We ran HSE06 on F on C's site in 3C-SiC in F-43m (3C polytype, charge +2, spin 1/2, about C3v symmetry, nucleus: C with 4 Si at 1.87 to 1.89 Å, 3.57 Å from the atom with the most spin, mean of 3 alike) (remark: probably depends on the cell's size) and found that its A(¹³C) principal value (smallest in magnitude) is 11.7 MHz, its principal ¹³C hyperfine coupling constant of intermediate magnitude is 11.9 MHz, its largest-magnitude principal value of the ¹³C hyperfine tensor is 12.0 MHz and its part of the ¹³C hyperfine constant a_iso due to core-electron spin polarization is 0.41 MHz.